At the a mean-field microkinetic model on optB88-vdW//rev-vdW-DF2 (worse than guessing on published processes) level, thermal ALD of Mo on Mo(110) using MoF5 followed by AlH3(N(CH3)3) (doses: 10 Pa for 2 s then 100 Pa for 10 s, with 5 s purges) (remark: this model missed its lab check; some by-products' volatility is assumed; saturation is unsure, as dense layers rebuild the surface; the cycles deposit an excess of the co-reactant's metal, off the film's composition, with solid C favoured; the co-reactant alone keeps depositing its own metal) shows a net Mo GPC at 400 °C of 3.4 atoms/nm².